V_O in a-InGaZnO$_{4}$, structure 1, 168 atoms per cell by HISS + transition-state theory with r2SCAN prefactors (remark: a learned potential made the glass; not checked against measurements; the highest saddle's energy is only estimated) => activation energy of the defect's diffusivity (charge +2, 100 to 400 °C) 1.69 eV, log10 of the diffusivity's Arrhenius prefactor in cm²/s (charge +2, 100 to 400 °C) -1.2